Computed values

compound & symmetry & case & method & result \\
\hline
Cs4Pb4I3Cl9 & Pm & +3% biaxial strain in the (100) plane & hybrid DFT (HSE06) & calculated lowest direct band-gap energy E$_{dir}$ 3.529 eV; harmonic mean of the directional hole effective masses 1.821 m₀ \\
KAgC$_{2}$ & #131 & - & DFT-PBEsol & calculated lowest direct band-gap energy E$_{dir}$ 2.432 eV \\